Relaxed structures from a DFT study of Na on Al's site at the threading mixed (a+c) dislocation in AlN (P63mc)

They can include metastable forms and reference structures, such as a clean host or a free molecule. Learned potentials proposed many of the starting structures, and made any amorphous part.

The defect in the dipole's cell (Al335N336Na, charge -2), relaxed in r2SCAN:
672
Lattice="18.421 -18.8895 1.8583 18.7425 18.8895 -2.6399 0 0 9.9566" pbc="T T T"
N 16.731 11.744 -1.466
N 22.903 11.658 -1.54
Al 27.494 7.231 -1.4
N 19.845 11.7 -1.418
Al 25.943 9.852 -1.263
N 21.576 14.378 -1.269
N 15.379 14.506 -1.294
Al 13.511 9.955 -1.163
N 18.505 14.424 -1.22
Al 24.437 7.209 -1.078
Al 26.07 4.579 -1.046
Al 15.115 7.212 -1.001
Al 22.878 9.874 -0.995
Al 24.467 12.52 -1.012
N 20.398 17.103 -0.961
Al 18.26 7.221 -0.885
Al 21.368 7.206 -0.911
Al 16.659 9.929 -0.94
Al 19.789 9.9 -0.888
Al 15.158 12.667 -0.921
N 17.317 17.165 -0.946
Al 27.879 2.026 -0.786
Al 16.834 4.521 -0.801
Al 19.956 4.523 -0.773
Al 23.035 4.523 -0.847
Al 18.307 12.606 -0.781
Al 21.411 12.572 -0.813
Al 31.38 1.279 -0.701
Al 24.836 1.852 -0.689
Al 34.494 1.01 -0.634
Al 18.676 1.824 -0.584
Al 21.762 1.822 -0.614
Al 16.972 15.337 -0.571
Al 20.083 15.287 -0.559
Al 26.671 -0.815 -0.434
N 31.878 4.685 -0.28
Al 18.901 18.011 -0.261
Al 9.44 0.456 -0.073
Al 33.416 3.715 -0.086
N 7.092 4.409 -0.016
Al 28.72 -3.484 0.141
Al 6.551 0.777 0.057
Al 3.494 0.867 0.068
Al 13.18 -3.68 0.24
N 29.003 4.624 0.347
N 8.831 7.085 0.297
N 30.555 -4.211 0.405
Al 5.428 3.536 0.389
N 10.398 9.884 0.435
N 10.378 4.265 0.483
N 27.449 7.244 0.48
Al 30.428 -6.113 0.554
N 8.726 -4.669 0.642
Al 8.62 3.438 0.602
N 11.968 7.11 0.649
N 25.905 9.878 0.622
Al 11.771 -6.376 0.718
Al 7.193 6.206 0.698
N 7.179 -7.278 0.799
Al 30.574 3.817 0.757
N 26.056 4.561 0.835
N 24.418 7.213 0.808
N 13.533 9.927 0.754
N 32.654 -1.545 0.926
Al 29.029 6.382 0.901
N 15.132 7.19 0.911
N 22.857 9.89 0.897
N 24.42 12.559 0.876
Al 10.26 -9.024 0.986
Al 10.279 -3.878 1.012
N 13.677 4.411 0.962
N 23.04 4.514 1.045
Al 10.366 6.13 1.041
N 18.271 7.213 1.019
N 21.367 7.205 0.985
Al 27.478 8.999 1.049
N 16.671 9.931 0.969
N 19.785 9.908 1.012
N 15.166 12.68 0.987
Al 32.209 -3.424 1.081
N 27.917 1.954 1.099
N 16.853 4.498 1.107
N 19.971 4.511 1.127
N 18.297 12.624 1.121
N 21.382 12.598 1.083
Al 8.75 -6.418 1.212
N 5.832 -4.578 1.175
N 31.378 1.45 1.195
N 24.848 1.834 1.207
Al 11.94 8.983 1.188
N 29.551 -0.546 1.307
N 34.491 1.054 1.27
N 12.496 1.614 1.328
N 15.6 1.766 1.311
N 18.693 1.805 1.317
N 21.776 1.808 1.286
Al 25.987 6.344 1.312
N 20.037 15.324 1.339
N 16.937 15.368 1.331
Al 27.631 3.743 1.392
Al 13.557 6.267 1.415
Al 24.412 8.984 1.377
Al 13.517 11.781 1.358
N 7.797 -1.972 1.503
N 20.509 -0.902 1.52
N 23.584 -0.894 1.492
N 26.636 -0.822 1.459
Al 12.156 3.447 1.538
Al 22.929 6.309 1.544
Al 15.076 9.031 1.46
Al 22.914 11.653 1.549
N 4.731 -1.837 1.613
N 11.315 -1.333 1.633
N 14.345 -0.992 1.635
N 17.429 -0.914 1.564
Al 34.261 -0.793 1.622
Al 24.613 3.637 1.633
Al 16.713 6.322 1.596
Al 19.838 6.318 1.634
Al 18.219 9.023 1.586
Al 21.333 8.994 1.558
Al 16.686 11.742 1.609
N 18.86 18.055 1.637
N 22.321 -14.39 1.712
N 19.21 -14.334 1.73
Al 7.39 -3.752 1.737
N 19.229 -3.61 1.746
N 22.315 -3.615 1.712
N 25.42 -3.593 1.742
Al 31.311 -0.52 1.734
Al 15.318 3.59 1.715
Al 21.546 3.615 1.745
Al 19.83 11.692 1.661
Al 15.249 14.485 1.707
N 9.412 0.485 1.79
Al 26.448 0.996 1.849
Al 18.448 3.619 1.771
N 33.391 3.796 1.785
Al 18.452 14.4 1.84
Al 21.551 14.358 1.813
N 16.158 -14.26 1.892
N 20.93 -11.686 1.872
N 24.074 -11.741 1.926
N 22.541 -9.023 1.927
N 20.929 -6.316 1.867
N 24.049 -6.326 1.893
N 16.167 -3.63 1.864
N 6.558 0.815 1.947
Al 23.361 0.919 1.92
Al 29.531 1.322 1.877
Al 18.838 -17.974 1.954
N 17.836 -11.641 1.977
N 19.426 -8.99 1.958
N 25.684 -9.039 2.041
N 17.838 -6.305 1.961
N 27.198 -6.284 2.048
Al 4.402 -3.646 1.991
N 28.528 -3.454 1.993
Al 14.123 0.84 2.009
N 3.511 0.895 1.967
Al 17.191 0.903 1.986
Al 20.274 0.91 1.964
Al 33.02 2.015 2.026
N 16.343 -8.976 2.136
N 13.152 -3.757 2.106
Al 17.274 17.123 2.122
Al 20.362 17.074 2.112
Al 20.73 -15.297 2.217
N 14.778 -6.339 2.19
Al 19.01 -1.798 2.201
Al 22.091 -1.799 2.164
Al 25.178 -1.769 2.156
Al 28.245 -1.623 2.154
Al 11.171 0.527 2.176
Al 17.665 -15.252 2.301
N 14.771 -11.602 2.258
Al 15.941 -1.82 2.282
Al 9.482 -1.476 2.333
Al 6.343 -1.019 2.284
Al 3.242 -0.926 2.344
N 5.448 3.567 2.296
Al 22.472 -12.618 2.423
N 30.404 -6.247 2.448
Al 20.801 -4.505 2.365
Al 23.907 -4.499 2.37
Al 12.895 -1.967 2.398
Al 19.374 -12.579 2.454
Al 20.982 -9.902 2.509
Al 24.102 -9.931 2.548
N 13.27 -8.972 2.458
Al 19.403 -7.198 2.522
Al 22.502 -7.212 2.483
Al 17.735 -4.503 2.451
Al 27.033 -4.434 2.491
N 8.628 3.433 2.489
N 30.43 3.74 2.532
Al 16.319 -12.533 2.65
Al 17.901 -9.877 2.622
Al 25.643 -7.2 2.577
N 11.72 -6.344 2.596
Al 8.187 1.596 2.649
N 7.215 6.216 2.606
N 11.73 -11.598 2.681
Al 27.244 -9.952 2.737
Al 16.345 -7.201 2.696
Al 14.718 -4.55 2.657
Al 5.106 1.741 2.659
Al 2.021 1.8 2.665
Al 28.793 -7.145 2.84
N 10.152 -3.665 2.782
Al 31.966 4.623 2.831
N 28.962 6.365 2.782
Al 14.843 -9.855 2.889
N 10.21 -8.997 2.867
Al 30.36 -4.338 2.883
N 27.429 8.98 2.933
Al 13.3 -7.211 3.019
N 32.193 -3.405 2.998
Al 7.094 4.374 3.046
N 10.419 6.122 2.964
Al 13.298 -12.488 3.055
N 8.695 -6.364 3.091
Al 11.709 -4.558 3.113
N 11.975 8.961 3.106
N 25.931 6.319 3.198
Al 11.792 -9.859 3.278
N 27.527 3.684 3.256
N 13.588 6.244 3.325
N 24.376 8.97 3.265
N 13.576 11.797 3.251
N 12.144 3.45 3.432
N 22.889 6.288 3.438
Al 8.802 7.086 3.359
N 15.103 9.023 3.368
N 22.902 11.658 3.439
Al 10.268 -7.253 3.46
N 34.222 -0.762 3.51
N 24.546 3.604 3.524
Al 29.104 4.614 3.468
N 16.714 6.304 3.501
N 19.816 6.3 3.534
N 18.224 9.019 3.489
N 21.318 8.987 3.454
Al 10.365 9.906 3.515
N 16.717 11.76 3.518
N 7.291 -3.668 3.602
N 31.291 -0.515 3.603
N 15.299 3.565 3.622
N 21.497 3.587 3.645
Al 10.427 4.306 3.57
Al 27.494 7.231 3.578
N 19.842 11.702 3.56
N 15.361 14.545 3.648
N 26.395 0.969 3.749
N 18.414 3.593 3.675
Al 11.952 7.141 3.711
Al 25.943 9.852 3.715
N 18.506 14.425 3.744
N 21.576 14.378 3.707
Al 8.843 -4.628 3.76
N 23.305 0.886 3.821
N 29.502 1.311 3.762
Al 13.5 9.974 3.829
N 18.851 -17.943 3.856
Al 7.226 -7.263 3.897
N 4.337 -3.6 3.882
N 14.096 0.802 3.904
N 17.154 0.868 3.886
N 20.226 0.878 3.865
N 33.013 2.054 3.902
Al 26.068 4.581 3.931
Al 24.437 7.21 3.9
Al 32.601 -1.693 3.955
N 28.202 -1.64 4.029
Al 13.655 4.463 4.024
Al 15.112 7.218 3.977
Al 16.651 9.938 4.038
Al 22.878 9.874 3.983
Al 24.467 12.52 3.966
N 20.398 17.104 4.014
N 17.315 17.175 4.032
N 20.745 -15.271 4.119
N 18.961 -1.832 4.1
N 22.039 -1.83 4.065
N 25.127 -1.798 4.058
N 11.153 0.554 4.052
Al 23.032 4.525 4.13
Al 18.257 7.224 4.092
Al 21.367 7.207 4.067
Al 19.787 9.901 4.09
Al 15.13 12.686 4.059
N 17.669 -15.221 4.196
N 15.897 -1.86 4.178
N 9.426 -1.377 4.235
N 6.288 -0.966 4.186
N 3.192 -0.879 4.244
Al 27.871 2.025 4.185
Al 16.832 4.523 4.177
Al 19.954 4.525 4.205
Al 18.305 12.608 4.197
Al 21.411 12.572 4.164
N 19.37 -12.561 4.35
N 22.48 -12.6 4.326
Al 5.841 -4.6 4.272
N 17.685 -4.533 4.344
N 20.756 -4.53 4.264
N 23.859 -4.526 4.273
N 12.875 -2.022 4.277
Al 34.467 0.978 4.327
Al 31.37 1.259 4.266
Al 24.827 1.857 4.287
N 20.969 -9.898 4.408
N 19.369 -7.209 4.417
N 22.477 -7.225 4.385
N 26.969 -4.486 4.368
Al 29.556 -0.508 4.42
Al 12.499 1.685 4.398
Al 15.585 1.8 4.386
Al 18.673 1.825 4.394
Al 21.757 1.823 4.365
Al 17.017 15.346 4.418
Al 20.09 15.287 4.417
N 16.304 -12.507 4.535
N 17.876 -9.87 4.514
N 24.101 -9.935 4.454
N 25.622 -7.228 4.487
N 14.653 -4.586 4.541
N 8.137 1.655 4.54
Al 17.36 -17.034 4.58
N 16.299 -7.213 4.585
Al 7.742 -2.045 4.601
Al 17.415 -0.889 4.642
Al 20.492 -0.886 4.598
Al 23.568 -0.878 4.573
Al 26.623 -0.791 4.555
N 1.98 1.843 4.564
N 5.066 1.786 4.558
N 27.256 -9.979 4.653
N 28.772 -7.194 4.741
N 30.122 -4.405 4.74
Al 4.696 -1.869 4.689
Al 11.285 -1.211 4.728
Al 14.333 -0.948 4.711
N 31.88 4.677 4.697
Al 18.909 18.017 4.719
Al 19.243 -14.372 4.813
Al 22.34 -14.419 4.786
N 14.804 -9.856 4.774
Al 19.218 -3.593 4.827
Al 22.298 -3.6 4.791
Al 25.4 -3.575 4.84
N 13.259 -12.486 4.932
N 13.241 -7.236 4.902
Al 20.925 -6.303 4.945
Al 16.168 -3.604 4.95
Al 28.517 -3.482 4.938
Al 9.438 0.456 4.906
Al 33.415 3.701 4.889
Al 16.212 -14.308 4.984
Al 20.945 -11.7 4.95
Al 24.071 -11.75 4.996
Al 19.44 -8.989 5.04
Al 22.54 -9.018 5.001
Al 17.846 -6.293 5.045
Al 24.035 -6.307 4.965
N 11.623 -4.636 4.98
Al 6.548 0.777 5.035
Al 3.489 0.866 5.046
N 7.09 4.408 4.962
Al 17.871 -11.658 5.064
Al 25.67 -9.031 5.109
Al 27.171 -6.249 5.123
N 11.744 -9.876 5.159
Al 16.372 -8.975 5.226
Al 13.178 -3.68 5.218
N 10.21 -7.281 5.34
Al 14.8 -6.32 5.285
N 29.013 4.62 5.328
N 8.828 7.081 5.277
Al 14.829 -11.625 5.353
Al 5.426 3.536 5.367
N 10.383 9.868 5.428
Al 30.311 -6.128 5.488
N 10.379 4.264 5.462
N 27.452 7.242 5.458
Al 13.314 -8.987 5.553
N 8.726 -4.669 5.621
Al 8.619 3.438 5.58
N 11.969 7.107 5.628
N 25.907 9.877 5.6
Al 11.771 -6.376 5.696
Al 30.582 3.796 5.737
Al 7.191 6.205 5.677
N 13.549 9.915 5.741
Al 11.791 -11.628 5.78
N 7.179 -7.278 5.778
N 26.055 4.565 5.812
N 24.418 7.213 5.787
N 32.66 -1.492 5.873
N 13.678 4.41 5.941
Al 29.033 6.379 5.878
N 15.136 7.186 5.889
N 16.675 9.931 5.945
N 22.858 9.889 5.875
N 24.423 12.558 5.854
Al 10.26 -9.025 5.964
Al 10.279 -3.878 5.99
N 23.039 4.516 6.023
Al 10.366 6.131 6.018
N 18.272 7.213 5.996
N 21.367 7.205 5.963
Al 27.48 8.997 6.027
N 19.788 9.906 5.99
N 15.177 12.706 5.968
N 27.912 1.962 6.071
N 16.854 4.496 6.085
N 19.97 4.511 6.105
N 18.308 12.625 6.099
N 21.387 12.597 6.061
Al 8.75 -6.419 6.19
N 5.832 -4.578 6.153
N 34.488 1.073 6.235
N 31.374 1.478 6.162
N 24.841 1.844 6.185
Al 11.943 8.985 6.16
Al 32.528 -3.262 6.338
N 29.548 -0.514 6.297
N 12.496 1.613 6.306
N 15.599 1.766 6.29
N 18.692 1.805 6.296
N 21.773 1.809 6.265
Al 25.988 6.346 6.29
Al 13.494 11.8 6.306
N 20.065 15.325 6.316
N 17.024 15.376 6.316
N 26.603 -0.781 6.441
Al 27.632 3.749 6.366
Al 13.558 6.267 6.393
Al 15.082 9.026 6.436
Al 24.414 8.984 6.355
N 17.32 -16.993 6.476
N 7.797 -1.971 6.481
N 17.427 -0.914 6.543
N 20.504 -0.903 6.499
N 23.573 -0.891 6.471
Al 12.155 3.447 6.516
Al 22.929 6.31 6.522
Al 21.335 8.992 6.536
Al 22.917 11.651 6.527
N 4.731 -1.837 6.59
N 11.314 -1.333 6.611
N 14.344 -0.993 6.614
Al 34.284 -0.756 6.609
Al 24.611 3.643 6.612
Al 16.715 6.32 6.574
Al 19.838 6.317 6.612
Al 18.222 9.022 6.563
Al 16.69 11.742 6.58
Al 19.835 11.688 6.639
N 18.887 18.063 6.615
N 22.319 -14.391 6.69
N 19.205 -14.339 6.708
Al 7.391 -3.752 6.715
N 19.223 -3.611 6.726
N 22.3 -3.616 6.693
N 25.375 -3.59 6.739
N 28.339 -3.353 6.731
Al 31.309 -0.49 6.714
Al 15.318 3.589 6.693
Al 18.448 3.619 6.75
Al 21.545 3.616 6.724
N 20.925 -6.318 6.846
N 16.165 -3.631 6.843
N 9.411 0.486 6.769
Al 26.441 1.017 6.835
N 33.391 3.803 6.763
Al 18.499 14.395 6.834
Al 21.567 14.355 6.793
Al 15.37 14.491 6.769
Al 18.827 -17.98 6.93
N 16.154 -14.267 6.868
N 20.928 -11.689 6.85
N 24.073 -11.742 6.905
N 19.425 -8.992 6.936
N 22.539 -9.025 6.905
N 17.836 -6.306 6.939
N 24.041 -6.328 6.872
N 6.558 0.815 6.925
N 3.51 0.897 6.944
Al 20.273 0.91 6.943
Al 23.359 0.921 6.898
Al 29.527 1.343 6.86
N 17.834 -11.643 6.955
N 25.682 -9.038 7.021
N 27.192 -6.265 7.036
Al 4.404 -3.646 6.968
Al 14.122 0.84 6.987
Al 17.191 0.903 6.965
Al 33.021 2.025 7.01
N 16.342 -8.977 7.115
N 13.152 -3.757 7.085
Al 22.087 -1.8 7.144
Al 25.175 -1.764 7.134
Al 28.224 -1.616 7.084
Al 17.311 17.134 7.107
Al 20.379 17.075 7.093
Al 20.727 -15.299 7.195
N 14.771 -11.605 7.237
N 14.777 -6.339 7.169
Al 19.008 -1.799 7.18
Al 11.171 0.527 7.154
Al 17.659 -15.261 7.276
N 30.409 -6.356 7.346
Al 20.794 -4.507 7.345
Al 15.94 -1.82 7.26
Al 9.482 -1.476 7.312
Al 6.343 -1.019 7.262
Al 3.244 -0.925 7.321
N 5.448 3.569 7.274
Al 19.372 -12.582 7.432
Al 22.471 -12.618 7.402
N 13.27 -8.973 7.436
Al 17.732 -4.504 7.43
Al 23.893 -4.503 7.354
Al 27.066 -4.392 7.45
Al 12.894 -1.967 7.376
Al 20.98 -9.904 7.487
Al 24.102 -9.929 7.525
Al 19.401 -7.2 7.5
Al 22.5 -7.214 7.46
N 8.628 3.435 7.468
N 30.43 3.738 7.516
Al 16.318 -12.538 7.628
Al 17.9 -9.879 7.6
Al 25.647 -7.192 7.55
N 11.72 -6.345 7.575
Al 14.717 -4.55 7.636
Al 8.187 1.597 7.628
Al 5.106 1.742 7.637
Al 2.023 1.802 7.643
N 7.217 6.221 7.586
N 11.732 -11.6 7.659
Al 27.238 -9.956 7.721
Al 16.344 -7.202 7.675
N 10.211 -8.999 7.845
Al 28.822 -7.133 7.801
N 10.153 -3.665 7.759
Al 31.965 4.627 7.809
N 28.962 6.365 7.76
Al 14.842 -9.857 7.867
Na 30.293 -4.111 7.862
N 10.419 6.124 7.941
N 27.429 8.98 7.911
Al 13.298 -12.494 8.032
Al 13.3 -7.212 7.997
Al 7.095 4.377 8.025
N 8.696 -6.365 8.069
Al 11.709 -4.558 8.091
N 32.497 -3.229 8.124
N 11.981 8.96 8.08
N 27.527 3.681 8.232
N 25.932 6.317 8.177
N 24.377 8.97 8.244
N 13.591 11.781 8.24
Al 11.793 -9.861 8.256
N 13.588 6.244 8.304
Al 8.806 7.094 8.338
N 15.112 9.014 8.347
Al 10.268 -7.254 8.438
N 12.143 3.45 8.41
Al 29.101 4.616 8.444
N 22.89 6.287 8.417
N 21.32 8.986 8.432
N 34.293 -0.697 8.496
N 24.549 3.601 8.504
Al 10.426 4.308 8.548
N 16.716 6.3 8.48
N 19.818 6.298 8.512
N 18.23 9.014 8.467
Al 10.388 9.927 8.48
N 7.295 -3.668 8.58
N 31.336 -0.482 8.578
N 15.3 3.564 8.6
N 21.5 3.585 8.623
Al 8.845 -4.629 8.738
N 26.411 0.962 8.738
N 29.511 1.316 8.747
N 18.416 3.591 8.654
Al 11.952 7.141 8.687
N 18.85 -17.939 8.833
N 20.23 0.877 8.844
N 23.313 0.884 8.8
Al 7.227 -7.264 8.875
N 4.347 -3.6 8.859
N 14.097 0.802 8.883
N 17.156 0.868 8.864
N 33.026 2.071 8.891
N 22.054 -1.831 9.045
N 25.157 -1.798 9.039
N 28.27 -1.69 9.011
Al 32.702 -1.588 8.991
N 11.154 0.554 9.029
Al 13.655 4.462 9.001
N 20.746 -15.269 9.097
N 18.967 -1.832 9.079
N 17.669 -15.216 9.171
N 20.771 -4.529 9.245
N 15.899 -1.86 9.156
N 9.428 -1.378 9.213
N 6.292 -0.966 9.164
N 3.203 -0.877 9.221
N 19.371 -12.559 9.328
N 22.481 -12.597 9.304
Al 5.847 -4.602 9.251
N 17.69 -4.532 9.323
N 23.904 -4.523 9.261
N 12.877 -2.022 9.255
N 20.972 -9.895 9.387
N 24.107 -9.928 9.433
N 19.374 -7.207 9.396
N 22.487 -7.221 9.364
N 27.146 -4.442 9.397
Al 29.59 -0.509 9.38
Al 12.499 1.685 9.376
Al 15.586 1.799 9.364
N 16.305 -12.505 9.513
N 17.878 -9.869 9.492
N 25.649 -7.211 9.465
N 14.655 -4.586 9.519
Al 23.588 -0.881 9.549
N 8.139 1.655 9.518
N 1.988 1.846 9.542
N 5.07 1.787 9.536
Al 17.362 -17.026 9.557
N 27.266 -9.962 9.639
N 16.3 -7.213 9.563
Al 7.745 -2.046 9.58
Al 17.418 -0.89 9.62
Al 20.5 -0.887 9.576
N 28.848 -7.131 9.738
Al 4.703 -1.869 9.668
Al 11.287 -1.211 9.706
Al 14.335 -0.948 9.689
Al 19.243 -14.37 9.791
Al 22.341 -14.417 9.764
N 14.805 -9.855 9.752
Al 19.227 -3.593 9.805
Al 22.321 -3.6 9.768
Al 25.468 -3.57 9.8
N 13.259 -12.484 9.909
Al 20.946 -11.698 9.929
N 13.242 -7.236 9.881
Al 20.931 -6.303 9.923
Al 24.05 -6.306 9.945
Al 16.171 -3.604 9.928
Al 16.213 -14.304 9.963
Al 17.872 -11.656 10.042
Al 24.073 -11.745 9.974
Al 19.441 -8.987 10.018
Al 22.543 -9.015 9.98
Al 17.848 -6.292 10.023
N 11.624 -4.636 9.959
N 11.745 -9.876 10.137
Al 25.676 -9.022 10.088
Al 27.21 -6.247 10.098
Al 16.373 -8.975 10.204
Al 14.829 -11.624 10.33
N 10.21 -7.281 10.318
Al 14.801 -6.32 10.263
Al 13.314 -8.986 10.531
Al 11.79 -11.627 10.758
N 17.338 -16.975 11.456
